compound & space group & system & theory & result \\
\hline
rhombohedral Mg$_3$Ba$_2$Si & R$\bar{3}$m & - & HSEsol & N(E) within ~0.2 eV of E$_F$ 0.537 states/eV per atom; isotropic shear modulus μ (Hill approximation) 21.67 GPa; Hill-averaged Young's modulus 53.10 GPa; c$_{11}$ 63.55 GPa; c$_{12}$ 22.46 GPa; c$_{13}$ 15.44 GPa \\
rhombohedral Al$_7$PAs$_6$ & R3m & - & PBEsol & lowest optical phonon frequency at Γ (imaginary shown as negative) 40.57 cm⁻¹; average electronic part of the relative permittivity 9.323; average κ$_L$ at 300 K 46.51 W m⁻¹ K⁻¹; in-plane (⊥ c) lattice thermal conductivity at 300 K 51.02 W m⁻¹ K⁻¹; c-axis phonon thermal conductivity κ$_{ph}$ at T = 300 K 37.48 W m⁻¹ K⁻¹; isotopically pure lattice thermal conductivity κ$_{pure}$ at 300 K, averaged over x, y and z 46.51 W m⁻¹ K⁻¹ \\
tetragonal PdRuZr$_4$ & P4/mmm & - & SevenNet-0 (machine-learned potential) & enthalpy of formation -0.42 eV atom⁻¹ \\
monoclinic AlCoLa & C2/m & - & vdW-DF2 & N(E) within ~0.2 eV of E$_F$ 0.687 states/eV per atom \\
trigonal PtSnHf$_2$S$_8$ & P3m1 & - & rVV10 & lowest optical phonon frequency at Γ (imaginary shown as negative) 17.22 cm⁻¹ \\
cubic MgS$_2$ & Pa$\bar{3}$ & +2% (001) biaxial strain & r2SCAN & strain energy per atom 6.067 meV atom⁻¹; half-trace of the in-plane stress tensor (compression negative) 2.545 GPa \\
orthorhombic NbTi$_3$C$_2$N$_2$ & Cmmm & - & r²SCAN-L & enthalpy of formation -1.35 eV atom⁻¹ \\
RhPt2 & P-3m1 & - & PET-OMAD-S (machine-learned potential) & enthalpy of formation -0.01 eV atom⁻¹ \\